| formula | space group | functional | result | expt. |
|---|---|---|---|---|
| Sn₃SSe₅ | Cm | LDA | electron band mass 0.30 m_e | - |
| GeS₂ | P3₂21 | r2SCAN | calculated bandgap energy 2.1 eV | GeS2 (phase not stated): band gap 3.4 eV |